[r2SCAN] Lu2Ba2O5 (space group #46), (100) biaxial strain, ε∥ = +1.5%, ε⊥ = 0: average nearest-neighbour interatomic distance = 2.273 Å, minimum distance from Ba to its nearest neighbors = 2.680 Å, longest Ba–neighbour distance in the first coordination sphere = 3.006 Å
[EAM (force field)] Ta6W5Co (space group Immm): bulk elastic modulus = 217 GPa
[SevenNet-0 (machine-learned potential)] AuCs5AsP (space group #166), R-3m-type order, 100% pairs of dissimilar atoms: isotropic aggregate VS = 0.945 km/s, Debye temperature ΘD from the average sound velocity = 91.59 K
[PBEsol] SnNiLa2O6 (space group #123), pressure: 1.5 GPa (remark: doubtful): atomic volume = 12.3 Å3/atom
[r2SCAN] PtCo2Fe9 (space group #123): near-Fermi-level density of states (DOS, window half-width ≈ 0.4 eV) = 0.432 states/eV per atom, spin polarization near the Fermi level = -40.43 %, Hill-averaged shear modulus GH = 96.81 GPa, aggregate Young's modulus Y (VRH) = 249.0 GPa, elastic stiffness constant C11 = 330.2 GPa, elastic stiffness constant C12 = 95.11 GPa
[PBEsol+D3(BJ)] Hg3MgSe3Te (space group #38) (remark: doubtful: it includes the strain energy of another functional's geometry): formation energy = -0.36 eV per atom
[HSE06] SnW2Te4Se2 (space group #156) (remark: doubtful: it includes the strain energy of another functional's geometry): formation energy = -0.09 eV per atom
[AM05] Hg2Zn2SeTe3 (space group #156): calculated VBM–CBM gap = 0.00 eV
[vdW-DF-C09] In2O2ClBr (space group #25) (remark: doubtful): hole eff. mass (directional harmonic avg.) = 1.868 mₑ
[HSE06] TiRu3 (space group I4/mmm): bulk elastic modulus = 283 GPa
[N12-SX] BI3 (space group #176), pressure: 2 GPa: calculated Eg^dir = 3.464 eV
[PBEsol] Al6N5As (space group #146): formation energy = -1.12 eV per atom
[HSE06] ZnBa2O3 (space group #71), uniaxially strained by +2% along [100]: calculated Eg^dir = 2.107 eV, hole eff. mass (directional harmonic avg.) = 1.500 mₑ, strain-induced change in total energy = 1.960 meV/atom, uniaxial stress σ (positive in tension) = 1.906 GPa
[PBEsol] NiCo3 (space group #166): total magnetic moment per atom = 1.37 μ_B/atom
[HSE06] RuGa2 (space group Fddd): calculated Eg^dir = 1.534 eV
[PBEsol] Cu2ZnGeTe4 (space group I-42m), +1% biaxial strain in the (110) plane: atomic volume = 27.0 Å3/atom
[EAM (force field)] Al9Ag2Cu4 (space group #12), uniaxially strained by +0.75% along [010]: strain-induced change in total energy = 0.283 meV/atom, uniaxial stress σ (positive in tension) = 0.765 GPa
[TPSSh] BaSe (space group #194): calculated Eg^dir = 3.271 eV [experimental value: BaSe (NaCl type, Fm-3m): smallest direct gap 3.66 eV (single crystal, 2 K, direct gap at X point)]
[RPA@r2SCAN] AgPdZrMg (space group #216) (remark: doubtful: it includes the strain energy of another functional's geometry): formation energy = -0.38 eV per atom
[r2SCAN] Ni3Pt4Mo (space group #139), pressure: 3 GPa: ΔV/V = -1.133 %
[optB88-vdW] CoHf4P (space group #124): formation energy = -0.63 eV per atom
[HSE06+D3] C6FI2N3O6 (space group #5), uniaxially strained by -2% along [001]: calculated Eg^dir = 3.195 eV, strain-induced change in total energy = 0.315 meV/atom, uniaxial stress σ (positive in tension) = -0.144 GPa
[LDA] C4H5ClN2O4 (space group #14), pressure: 3 GPa: electron band mass = 2.87 mₑ
[vdW-DF2] HgCd2Mg3Te6 (space group #8), uniaxially strained by -1.5% along [100]: calculated Eg^dir = 0.861 eV